Simulation summary

Na7Al2Sb5 [P2_1/m, #11] by r2SCAN+rVV10 -> Pugh ratio (K/G) 1.67, longitudinal speed of sound 3.82 km/s, transverse sound velocity 2.20 km/s, average elastic wave velocity vm 2.45 km/s, Debye temperature (ΘD) 244 K, minimum lattice contribution to the thermal conductivity 0.51 W/m·K
K2MgSn2S6 [C2/m, #12] by r2SCAN+rVV10 -> Pugh ratio (K/G) 1.69, longitudinal speed of sound 4.77 km/s, transverse sound velocity 2.74 km/s, average elastic wave velocity vm 3.05 km/s, Debye temperature (ΘD) 312 K, minimum lattice contribution to the thermal conductivity 0.67 W/m·K
Ti2WMoC3 [Cm, #8] by r2SCAN meta-GGA (remark: metallic, and in good metals electrons carry most of the heat) -> Pugh ratio (K/G) 1.54, longitudinal speed of sound 7.32 km/s, transverse sound velocity 4.32 km/s, average elastic wave velocity vm 4.78 km/s, Debye temperature (ΘD) 635 K, minimum lattice contribution to the thermal conductivity 1.8 W/m·K
Y3Cu2Ga [P4/mmm, #123] by r2SCAN meta-GGA (remark: metallic, and in good metals electrons carry most of the heat) -> Pugh ratio (K/G) 1.98, longitudinal speed of sound 4.52 km/s, transverse sound velocity 2.48 km/s, average elastic wave velocity vm 2.77 km/s, Debye temperature (ΘD) 296 K, minimum lattice contribution to the thermal conductivity 0.68 W/m·K
Ba3Pt2Zn2As4 [P-3m1, #164] by r2SCAN+rVV10 (remark: metallic, and in good metals electrons carry most of the heat) -> Pugh ratio (K/G) 2.14, longitudinal speed of sound 3.92 km/s, transverse sound velocity 2.10 km/s, average elastic wave velocity vm 2.35 km/s, Debye temperature (ΘD) 239 K, minimum lattice contribution to the thermal conductivity 0.53 W/m·K
Ba6In2N [Fm-3m, #225] by r2SCAN meta-GGA (remark: metallic, and in good metals electrons carry most of the heat) -> Pugh ratio (K/G) 1.97, longitudinal speed of sound 2.63 km/s, transverse sound velocity 1.45 km/s, average elastic wave velocity vm 1.61 km/s, Debye temperature (ΘD) 140 K, minimum lattice contribution to the thermal conductivity 0.26 W/m·K
YbAu [Pnma, #62] by r2SCAN meta-GGA (remark: metallic, and in good metals electrons carry most of the heat) -> Pugh ratio (K/G) 2.62, longitudinal speed of sound 2.82 km/s, transverse sound velocity 1.42 km/s, average elastic wave velocity vm 1.59 km/s, Debye temperature (ΘD) 164 K, minimum lattice contribution to the thermal conductivity 0.38 W/m·K
AuRhTe4 [P2/m] by r2SCAN+rVV10 (remark: metallic, and in good metals electrons carry most of the heat) -> Pugh ratio (K/G) 1.36, longitudinal speed of sound 3.09 km/s, transverse sound velocity 1.89 km/s, average elastic wave velocity vm 2.08 km/s, Debye temperature (ΘD) 208 K, minimum lattice contribution to the thermal conductivity 0.43 W/m·K
CeAu3Al7 [R-3c, #167] by r2SCAN meta-GGA (remark: metallic, and in good metals electrons carry most of the heat) -> Pugh ratio (K/G) 1.52, longitudinal speed of sound 5.15 km/s, transverse sound velocity 3.05 km/s, average elastic wave velocity vm 3.38 km/s, Debye temperature (ΘD) 382 K, minimum lattice contribution to the thermal conductivity 0.90 W/m·K
KBa2P5O15 [Pc, #7] by r2SCAN meta-GGA -> Pugh ratio (K/G) 2.08, longitudinal speed of sound 4.48 km/s, transverse sound velocity 2.43 km/s, average elastic wave velocity vm 2.71 km/s, Debye temperature (ΘD) 328 K, minimum lattice contribution to the thermal conductivity 0.86 W/m·K
Ti4NbCo3 [Pmmm, #47] by r2SCAN meta-GGA (remark: metallic, and in good metals electrons carry most of the heat) -> Pugh ratio (K/G) 2.09, longitudinal speed of sound 5.88 km/s, transverse sound velocity 3.18 km/s, average elastic wave velocity vm 3.55 km/s, Debye temperature (ΘD) 435 K, minimum lattice contribution to the thermal conductivity 1.2 W/m·K
Sr3Al2As4 [Pnnm, #58] by r2SCAN+rVV10 -> Pugh ratio (K/G) 1.56, longitudinal speed of sound 4.57 km/s, transverse sound velocity 2.69 km/s, average elastic wave velocity vm 2.98 km/s, Debye temperature (ΘD) 296 K, minimum lattice contribution to the thermal conductivity 0.62 W/m·K
AgSnSb [F-43m, #216] by r2SCAN+rVV10 -> Pugh ratio (K/G) 11.5, longitudinal speed of sound 3.09 km/s, transverse sound velocity 0.87 km/s, average elastic wave velocity vm 0.99 km/s, Debye temperature (ΘD) 99 K, minimum lattice contribution to the thermal conductivity 0.31 W/m·K
Sr2NiCu [P6_3/mmc, #194] by r2SCAN+rVV10 (remark: metallic, and in good metals electrons carry most of the heat) -> Pugh ratio (K/G) 2.39, longitudinal speed of sound 3.20 km/s, transverse sound velocity 1.66 km/s, average elastic wave velocity vm 1.86 km/s, Debye temperature (ΘD) 179 K, minimum lattice contribution to the thermal conductivity 0.38 W/m·K
La8CoIr2 [C2/m] by r2SCAN meta-GGA (remark: metallic, and in good metals electrons carry most of the heat) -> Pugh ratio (K/G) 2.67, longitudinal speed of sound 2.91 km/s, transverse sound velocity 1.45 km/s, average elastic wave velocity vm 1.63 km/s, Debye temperature (ΘD) 152 K, minimum lattice contribution to the thermal conductivity 0.32 W/m·K
ZrTi2GaN [P4/mmm, #123] by r2SCAN meta-GGA (remark: metallic, and in good metals electrons carry most of the heat) -> Pugh ratio (K/G) 2.20, longitudinal speed of sound 6.58 km/s, transverse sound velocity 3.50 km/s, average elastic wave velocity vm 3.91 km/s, Debye temperature (ΘD) 472 K, minimum lattice contribution to the thermal conductivity 1.2 W/m·K
Zr6PdGe2 [P-62m, #189] by r2SCAN meta-GGA (remark: metallic, and in good metals electrons carry most of the heat) -> Pugh ratio (K/G) 2.02, longitudinal speed of sound 5.33 km/s, transverse sound velocity 2.91 km/s, average elastic wave velocity vm 3.25 km/s, Debye temperature (ΘD) 354 K, minimum lattice contribution to the thermal conductivity 0.83 W/m·K
LaOTeSe2 [P4/nmm] by r2SCAN meta-GGA (remark: metallic, and in good metals electrons carry most of the heat) -> Pugh ratio (K/G) 2.19, longitudinal speed of sound 4.11 km/s, transverse sound velocity 2.19 km/s, average elastic wave velocity vm 2.45 km/s, Debye temperature (ΘD) 253 K, minimum lattice contribution to the thermal conductivity 0.57 W/m·K
FeVF6 [R-3, #148] by r2SCAN+U -> Pugh ratio (K/G) 0.79, longitudinal speed of sound 4.71 km/s, transverse sound velocity 3.24 km/s, average elastic wave velocity vm 3.52 km/s, Debye temperature (ΘD) 452 K, minimum lattice contribution to the thermal conductivity 1.2 W/m·K
Ba6Cu11F34 [P-1, #2] by r2SCAN meta-GGA -> Pugh ratio (K/G) 2.23, longitudinal speed of sound 4.24 km/s, transverse sound velocity 2.25 km/s, average elastic wave velocity vm 2.51 km/s, Debye temperature (ΘD) 314 K, minimum lattice contribution to the thermal conductivity 0.86 W/m·K
KVO(PO4) [P212121] by r2SCAN+U -> Pugh ratio (K/G) 1.84, longitudinal speed of sound 4.91 km/s, transverse sound velocity 2.76 km/s, average elastic wave velocity vm 3.07 km/s, Debye temperature (ΘD) 374 K, minimum lattice contribution to the thermal conductivity 0.97 W/m·K
ScVRu2 [P4/mmm] by r2SCAN meta-GGA (remark: metallic, and in good metals electrons carry most of the heat) -> Pugh ratio (K/G) 2.05, longitudinal speed of sound 6.31 km/s, transverse sound velocity 3.43 km/s, average elastic wave velocity vm 3.83 km/s, Debye temperature (ΘD) 465 K, minimum lattice contribution to the thermal conductivity 1.2 W/m·K
barium orthoborate [Pnnm, #58] by r2SCAN meta-GGA -> Pugh ratio (K/G) 3.71, longitudinal speed of sound 4.49 km/s, transverse sound velocity 2.00 km/s, average elastic wave velocity vm 2.26 km/s, Debye temperature (ΘD) 261 K, minimum lattice contribution to the thermal conductivity 0.71 W/m·K
Hf2PtP [P2_1/m, #11] by r2SCAN meta-GGA (remark: metallic, and in good metals electrons carry most of the heat) -> Pugh ratio (K/G) 2.08, longitudinal speed of sound 4.66 km/s, transverse sound velocity 2.53 km/s, average elastic wave velocity vm 2.82 km/s, Debye temperature (ΘD) 322 K, minimum lattice contribution to the thermal conductivity 0.79 W/m·K